Calculated properties

According to ωB97M-V/C-PCM//B3LYP-D4, F⁻ attack on the germanium model cluster Ge(GeH3)(OH)2-GeH3 with Ge–Ge bond rupture in aqueous solution (4 additional explicit H₂O, etchant at 1 mol L⁻¹, associative reaction path) (remark: this method missed its lab check) has a Gibbs free energy change from the separated reactants to the product complex at 25 °C of 33.3 kJ/mol.

According to PBE0-D3(BJ)/SMD//B3LYP-D4, W-O bond breaking by H2O, with assistance from NH3, in the water-solvated WO2(OH)-OWO2OH cluster model of WO3 (1 M etchant, +3 explicit H2O, hydrolytic cleavage) (remark: this method missed its lab check; includes the metal's uptake of water; the metal may hold too few waters; forms with a further bridge, which can be much lower, were left out) has a Gibbs free energy change from the separated reactants to the product complex at 25 °C of -53.1 kJ/mol.

At the LC-ωPBE-D3(BJ)/SMD//B3LYP-D4 level, borosilicate glass B-O scission by HF (aqueous, cluster model B(OH)2-OSi(OH)3) (6 additional explicit H₂O, etchant at 1 mol L⁻¹, associative reaction path) (remark: this method missed its lab check) shows a Gibbs free energy change from the separated reactants to the product complex at 25 °C of 22.8 kJ/mol.

At the r2SCAN-D4/SMD//B3LYP-D4 level, the aqueous cleavage of the Ge-Ge bond of GeH2(OH)-GeH3 (a cluster model of germanium) by OH⁻ with N(CH3)4⁺ (3 further explicit waters, etchant at 1 mol/L, its parts already together, associative path) (remark: this method missed its lab check) shows a Gibbs free energy change from the separated reactants to the product complex at 25 °C of 7.4 kJ/mol.

According to ωB97M-V/C-PCM//B3LYP-D4, the aqueous cleavage of the Si-O bond of Si(OH)3-OSn(OH)3 (a cluster model of a silicate of Sn) by HF (3 further explicit waters, etchant at 1 mol/L, associative path) (remark: this method missed its lab check; includes the metal's uptake of water; the metal may hold too few waters; forms with a further bridge, which can be much lower, were left out) has a Gibbs free energy change from the separated reactants to the product complex at 25 °C of -48.0 kJ/mol.

According to DLPNO-CCSD(T)/CBS//B3LYP-D4 plus ωB97M-V/SMD solvation, water-induced Si–O bond scission in aqueous Si(OSiH3)(OH)2-OH (a molecular model of SiO2) (associative pathway in pure water, 3 extra explicit H2O) (remark: this method missed its lab check) has a Gibbs free energy change from the separated reactants to the product complex at 25 °C of 12.5 kJ/mol.

According to ωB97M-V/C-PCM//B3LYP-D4, the aqueous cleavage of the Si-Ge bond of SiH2(GeH3)-GeH3 (a cluster model of SiGe) by HF (1 further explicit water, etchant at 1 mol/L, associative path) (remark: this method missed its lab check; a structure keeps a stray imaginary mode) has a Gibbs free energy change from the separated reactants to the product complex at 25 °C of -45.8 kJ/mol.

At the ωB97M-V/SMD//B3LYP-D4 level, the aluminum silicate wet-etch step in which aqueous HF2⁻ cleaves the Al–O bond of the model cluster [Al(OH)3-OSi(OH)3]⁻ (3 extra explicit H2O, [etchant] = 1 M, incoming ligand coordinates to the metal first) (remark: this method missed its lab check; continuum solvation is poor at so high a charge; includes the metal's uptake of water; the metal may hold too few waters; forms with a further bridge, which can be much lower, were left out) shows a Gibbs free energy change from the separated reactants to the product complex at 25 °C of -15.6 kJ/mol.

At the ωB97M-V/C-PCM//B3LYP-D4 level, the aqueous Ge–Te oxidation reaction between Br2 and the GeH2(OH)–TeGeH3 molecular cluster model of GeTe (3 additional explicit water molecules, 1 M etchant, stepwise oxidation) (remark: this method missed its lab check) shows a Gibbs free energy change from the separated reactants to the product complex at 25 °C of -139.1 kJ/mol.

At the ωB97M-V/SMD//B3LYP-D4 level, H3PO4-assisted hydrolysis of the Si–O bond in Si(CH3)(OH)2-OSiH3 (a low-k organosilicate cluster model) in aqueous solution (3 additional explicit H₂O, etchant at 1 mol L⁻¹, associative reaction path) (remark: this method missed its lab check; a structure keeps a stray imaginary mode) shows a Gibbs free energy change from the separated reactants to the product complex at 25 °C of 31.2 kJ/mol.

At the PBE0-D3(BJ)/SMD//B3LYP-D4 level, aqueous-phase Si–Si bond scission by water (aided by NH3) in the SiF3-SiH3 cluster model of Si (3 additional explicit H₂O, etchant at 1 mol L⁻¹, associative reaction path) (remark: this method missed its lab check) shows a Gibbs free energy change from the separated reactants to the product complex at 25 °C of -128.9 kJ/mol.

According to LC-ωPBE-D3(BJ)/SMD//B3LYP-D4, the aqueous cleavage of the Ga-O bond of Ga(OH)2(H2O)-OSi(OH)3 (a cluster model of a silicate of Ga) by H3PO4 (3 further explicit waters, etchant at 1 mol/L, a path on which the metal first binds the new group) (remark: this method missed its lab check; includes the metal's uptake of water; the metal may hold too few waters; forms with a further bridge, which can be much lower, were left out) has a Gibbs free energy change from the separated reactants to the product complex at 25 °C of -19.4 kJ/mol.

According to ωB97M-V/C-PCM//B3LYP-D4, the aqueous cleavage of the In-P bond of In(OH)2(H2O)-PH2 (a cluster model of InP) by HF (1 further explicit water, etchant at 1 mol/L, a path on which the metal first binds the new group) (remark: this method missed its lab check; includes the metal's uptake of water; the metal may hold too few waters) has a Gibbs free energy change from the separated reactants to the product complex at 25 °C of 3.6 kJ/mol.

According to ωB97M-V/SMD//B3LYP-D4, the wet-etch step in which HF2⁻, with NH4⁺ present, breaks the Si-Si bond of SiH(OH)-Si on an edge of a ten-atom silicon cluster terminated by H (cluster model of the (100) Si face), in aqueous solution (3 extra explicit H2O, [preassociated etchant] = 1 M, associative mechanism) (remark: this method missed its lab check) has a Gibbs free energy change from the separated reactants to the product complex at 25 °C of -60.7 kJ/mol.